Computed values

DFT (LDA) run on Bi₂STeCl₂ (P3m1), under uniaxial strain of +2% in the [0001] direction (remark: without LO-TO splitting) finished: maximum zone-center phonon frequency (no LO-TO splitting) = 256 cm-1
DFT-PBEsol run on HfMgSiO₅ (Cc) (remark: without LO-TO splitting) finished: maximum zone-center phonon frequency (no LO-TO splitting) = 974 cm-1
PBEsol0 run on Ni₂As₂O₇ (C2/m), at 15 gigapascals (remark: without LO-TO splitting) finished: maximum zone-center phonon frequency (no LO-TO splitting) = 1152 cm-1
vdW-DF run on RhV (Cmmm) (remark: without LO-TO splitting) finished: maximum zone-center phonon frequency (no LO-TO splitting) = 292 cm-1
DFT-PBEsol run on InGaPSb (Pmm2), +3% uniaxial strain along [100], other dimensions held (remark: without LO-TO splitting) finished: maximum zone-center phonon frequency (no LO-TO splitting) = 296 cm-1
SevenNet-l3i5 (machine-learned potential) run on BeZn2S3 (P3m1) (remark: without LO-TO splitting) finished: maximum zone-center phonon frequency (no LO-TO splitting) = 564 cm-1
PET-OMAD-S (machine-learned potential) run on Nb₂ZrN (P4/nmm) (remark: without LO-TO splitting) finished: maximum zone-center phonon frequency (no LO-TO splitting) = 515 cm-1
PBEsol+U+SOC run on ordered Cd₀.₂₅Mg₀.₇₅S₀.₂₅Te₀.₇₅ (R3m) (remark: without LO-TO splitting) finished: maximum zone-center phonon frequency (no LO-TO splitting) = 299 cm-1
DFT-HSE06 run on AlPdTe₄ (C2/m) (remark: without LO-TO splitting) finished: maximum zone-center phonon frequency (no LO-TO splitting) = 286 cm-1
r²SCAN+D3(BJ) run on CuC₂N₂S₂ (P1̄) (remark: not the ground state; without LO-TO splitting) finished: maximum zone-center phonon frequency (no LO-TO splitting) = 2177 cm-1
DFT-PBEsol run on InAgSe₂O₈ (C2/m) (remark: without LO-TO splitting) finished: maximum zone-center phonon frequency (no LO-TO splitting) = 897 cm-1
SevenNet-0 (machine-learned potential) run on WTi₂Si₆ (C222) (remark: without LO-TO splitting) finished: maximum zone-center phonon frequency (no LO-TO splitting) = 356 cm-1
optPBE-vdW run on B2 RhTi (remark: without LO-TO splitting) finished: maximum zone-center phonon frequency (no LO-TO splitting) = 176 cm-1
DFT-r2SCAN run on A15 GaV₃, -3% (001) biaxial strain (remark: without LO-TO splitting) finished: maximum zone-center phonon frequency (no LO-TO splitting) = 284 cm-1
DFT-HSE06 run on Zn₂Si (Fm3̄m), +2% (001) biaxial strain (remark: without LO-TO splitting) finished: maximum zone-center phonon frequency (no LO-TO splitting) = 221 cm-1
DFT-r2SCAN run on GeSi8C (R3m), at 16 GPa (remark: without LO-TO splitting) finished: maximum zone-center phonon frequency (no LO-TO splitting) = 797 cm-1